Calculated properties

Task: estimate the r²SCAN+SOC result for SnGeO4 [Cmmm].
Answer: valence spin splitting 0.00 meV, valence spin splitting coefficient α 0.00 eV Å, conduction spin splitting 0.00 meV and conduction spin splitting coefficient α 0.00 eV Å

Task: estimate the r²SCAN+SOC result for Fr2GeP2 [Ibam].
Answer: valence spin splitting 0.00 meV, valence spin splitting coefficient α 0.00 eV Å, conduction spin splitting 0.00 meV and conduction spin splitting coefficient α 0.00 eV Å

Q: What does r²SCAN+SOC give for Li2MgBr4 (lithium magnesium bromide) [Cmmm]?
A: The valence spin splitting is 0.00 meV, the valence spin splitting coefficient α is 0.00 eV Å, the conduction spin splitting is 0.00 meV and the conduction spin splitting coefficient α is 0.00 eV Å.

Task: estimate the r²SCAN+SOC result for InTaF6 (indium tantalum fluoride) [P1].
Answer: valence spin splitting 0.00 meV, conduction split off energy 0.44 eV and conduction spin splitting 2 meV

Q: What does r²SCAN+SOC give for Y2TeSe2 [Immm]?
A: The valence spin splitting is 0.00 meV, the valence spin splitting coefficient α is 0.00 eV Å, the conduction spin splitting is 0.00 meV and the conduction spin splitting coefficient α is 0.00 eV Å.

Q: What does r²SCAN+SOC give for Na2Li2P2S6 [C2/m]?
A: The valence spin splitting is 0.00 meV, the valence spin splitting coefficient α is 0.00 eV Å, the conduction spin splitting is 0.00 meV and the conduction spin splitting coefficient α is 0.00 eV Å.

Task: estimate the r²SCAN+SOC result for K2CaThS4 (potassium calcium thorium sulfide) [P2/m].
Answer: valence spin splitting 0.00 meV, valence spin splitting coefficient α 0.00 eV Å, conduction spin splitting 0.00 meV and conduction spin splitting coefficient α 0.00 eV Å

Task: estimate the r²SCAN+SOC result for K2BaThS4 [P2/m].
Answer: valence spin splitting 0.00 meV, valence spin splitting coefficient α 0.00 eV Å, conduction spin splitting 0.00 meV and conduction spin splitting coefficient α 0.00 eV Å

Task: estimate the r²SCAN+SOC result for PbSeBr6 [R-3].
Answer: valence spin splitting 0.00 meV, valence spin splitting coefficient α 0.00 eV Å, conduction spin splitting 0.00 meV and conduction spin splitting coefficient α 0.00 eV Å

Task: estimate the r²SCAN+SOC result for RbPO3 [Cmcm].
Answer: valence spin splitting 0.00 meV, valence spin splitting coefficient α 0.00 eV Å, conduction spin splitting 0.00 meV and conduction spin splitting coefficient α 0.00 eV Å

Task: estimate the r²SCAN+SOC result for La2Zr2O7 [C2/m].
Answer: valence spin splitting 0.00 meV, valence spin splitting coefficient α 0.00 eV Å, conduction spin splitting 0.00 meV and conduction spin splitting coefficient α 0.00 eV Å

Task: estimate the r²SCAN+SOC result for Sr2PO3N [Pnma].
Answer: valence spin splitting 0.00 meV, valence spin splitting coefficient α 0.00 eV Å, conduction spin splitting 0.00 meV and conduction spin splitting coefficient α 0.00 eV Å

Q: What does r²SCAN+SOC give for C10H16N10S2Zn [C2/c]?
A: The valence spin splitting is 0.00 meV, the valence spin splitting coefficient α is 0.00 eV Å, the conduction spin splitting is 0.00 meV and the conduction spin splitting coefficient α is 0.00 eV Å.

Task: estimate the r²SCAN+SOC result for BaTeO3 [P21/c].
Answer: valence spin splitting 0.00 meV, valence spin splitting coefficient α 0.00 eV Å, conduction spin splitting 0.00 meV and conduction spin splitting coefficient α 0.00 eV Å

Task: estimate the r²SCAN+SOC result for SrMgGe2O6 [C2/c].
Answer: valence spin splitting 0.00 meV, valence spin splitting coefficient α 0.00 eV Å, conduction spin splitting 0.00 meV and conduction spin splitting coefficient α 0.00 eV Å

Task: estimate the r²SCAN+SOC result for IrSb3 (iridium antimonide) [Im-3].
Answer: valence spin splitting 0.00 meV, valence spin splitting coefficient α 0.00 eV Å, conduction split off energy 0.14 eV, conduction spin splitting 0.00 meV and conduction spin splitting coefficient α 0.00 eV Å